Calculated properties

crystal & space group & theory & magnetic moment [μB/atom] \\
\hline
LuWB4 & Pbam & HSE06 & 0.00 \\
LiIn3AlP3TeS & Imm2 & r2SCAN+rVV10 & 0.00 \\